Computed values

| crystal | symmetry | system | functional | result | experiment |
|---|---|---|---|---|---|
| HoTi2Al4 | I4/mmm | - | r2SCAN | density 4.79 g/cm³; energy above competing phases 27 meV/atom; states at Fermi level 0.61 per eV per atom | - |
| K$_3$MnV$_2$O$_8$ | C2/m | - | r²SCAN+U | density 3.25 g/cm³; energy above competing phases 2 meV/atom | - |
| PbZrO$_4$ | I4$_1$/a | - | r²SCAN+rVV10 | density 8.32 g/cm³; energy above competing phases 38 meV/atom; cohesive energy 5.79 eV/atom | - |
| Ag$_2$PbP$_2$O$_7$ | P-1 | - | r2SCAN | density 5.93 g/cm³; energy above competing phases 4 meV/atom; cohesive energy 4.68 eV/atom | - |
| TiMn15Ni16 | Fm-3m | - | r2SCAN | density 7.51 g/cm³; energy above competing phases 10 meV/atom; cohesive energy 4.28 eV/atom; states at Fermi level 0.59 per eV per atom | - |
| NiSn(BO$_3$)$_2$ | R-3 | - | r²SCAN+U+rVV10 | density 5.22 g/cm³; energy above competing phases -27 meV/atom | - |
| alpha-Zr$_2$N$_2$S | - | - | r2SCAN | density 5.52 g/cm³; energy above competing phases 11 meV/atom; cohesive energy 6.74 eV/atom | - |
| double perovskite Sr$_2$YOsO$_6$ | - | - | r2SCAN | density 6.63 g/cm³; energy above competing phases -56 meV/atom; cohesive energy 6.04 eV/atom | - |
| Mn$_{24}$HfSi$_7$O$_{32}$F$_{16}$ | Cm | - | r²SCAN+U | density 4.26 g/cm³; energy above competing phases 21 meV/atom | - |
| KSrP | Pnma | - | r2SCAN | density 2.74 g/cm³; energy above competing phases -58 meV/atom; cohesive energy 2.94 eV/atom | - |
| Nb2Cr2C3 | R-3m | - | r2SCAN | density 6.86 g/cm³; energy above competing phases 41 meV/atom; cohesive energy 6.43 eV/atom; states at Fermi level 0.27 per eV per atom | - |
| SrIr$_2$Ge$_2$ | I4/mmm | - | LDA | density 11.31 g/cm³; energy above competing phases -97 meV/atom; states at Fermi level 0.27 per eV per atom | - |
| Bi$_2$WO$_6$ | C2/m | - | r2SCAN | density 9.31 g/cm³; energy above competing phases 22 meV/atom; cohesive energy 5.11 eV/atom | Bi2WO6 (Pca21): density = 9.5 g/cm³ |
| TmAgPb | P-62m | - | r2SCAN | density 11.26 g/cm³; energy above competing phases 23 meV/atom; states at Fermi level 0.12 per eV per atom | - |
| Zn$_3$Te$_2$Se | Imm2 | - | r²SCAN+rVV10 | density 5.62 g/cm³; energy above competing phases 14 meV/atom; cohesive energy 2.74 eV/atom | - |
| Ag$_2$GaAlTe$_4$ | I-4 | - | r2SCAN | density 5.56 g/cm³; energy above competing phases 1 meV/atom; cohesive energy 3.04 eV/atom | - |
| FeGa$_{31}$Sb$_{24}$As$_8$ | Cm | - | r²SCAN+rVV10 | density 5.55 g/cm³; energy above competing phases 35 meV/atom; cohesive energy 3.20 eV/atom; states at Fermi level 0.00 per eV per atom | - |
| Pt$_9$Ag$_{17}$Tl | R3m | without spin polarization | r2SCAN | density 14.10 g/cm³; cohesive energy 3.82 eV/atom; states at Fermi level 0.353 per eV per atom | - |
| rock-salt YO | - | - | r2SCAN | density 6.32 g/cm³; cohesive energy 6.47 eV/atom; states at Fermi level 0.391 per eV per atom | - |
| Sc$_4$ZrO | C2/c | - | r2SCAN | density 4.00 g/cm³; energy above competing phases 25 meV/atom; cohesive energy 5.16 eV/atom; states at Fermi level 0.94 per eV per atom | - |
| Ag$_2$PbZnTe$_3$S | Cm | - | r²SCAN+rVV10 | density 6.28 g/cm³; energy above competing phases 196 meV/atom; cohesive energy 2.91 eV/atom; states at Fermi level 0.31 per eV per atom | - |
| Ag$_3$Ga | P-6m2 | - | r²SCAN+rVV10 | density 9.77 g/cm³; energy above competing phases 25 meV/atom; cohesive energy 3.13 eV/atom; states at Fermi level 0.23 per eV per atom | - |
| Sc$_4$Bi$_3$ | I-43d | - | r²SCAN+rVV10 | density 7.68 g/cm³; energy above competing phases 16 meV/atom; cohesive energy 4.27 eV/atom; states at Fermi level 0.33 per eV per atom | - |
| Nd$_2$Fe$_4$Co$_{13}$ | R3m | - | r2SCAN | density 8.45 g/cm³; energy above competing phases 68 meV/atom; states at Fermi level 0.84 per eV per atom | - |
| Cu2ZnGeTe2S2 | P1 | - | r2SCAN | density 5.38 g/cm³; energy above competing phases 55 meV/atom; cohesive energy 3.30 eV/atom | - |
| AlVO$_3$ | R-3 | - | r2SCAN | density 4.51 g/cm³; energy above competing phases 33 meV/atom; cohesive energy 6.31 eV/atom | - |
| Cs2K2TeO5 | P42/mnm | - | r2SCAN | density 4.52 g/cm³; energy above competing phases -40 meV/atom; cohesive energy 3.56 eV/atom | - |
| Au1 La3 N1 | No. 62 | - | r2SCAN | density 8.11 g/cm³; energy above competing phases -34 meV/atom; cohesive energy 5.03 eV/atom; states at Fermi level 0.56 per eV per atom | - |
| SrSn$_3$Se$_4$ | R-3m | - | r²SCAN+rVV10 | density 5.63 g/cm³; energy above competing phases 66 meV/atom; cohesive energy 3.78 eV/atom | - |
| CaMg$_2$N$_2$ | P-3m1 | - | r2SCAN | density 2.96 g/cm³; energy above competing phases -48 meV/atom; cohesive energy 4.00 eV/atom | - |
| Cs$_2$TiS$_3$ | Cmcm | - | r2SCAN | density 3.60 g/cm³; energy above competing phases -67 meV/atom; cohesive energy 4.11 eV/atom | - |
| Tb$_3$Si$_2$S$_8$I | C2/c | - | r2SCAN | density 4.81 g/cm³; energy above competing phases 13 meV/atom | density = 4.858 g/cm³ (single crystal, calculated from X-ray cell) |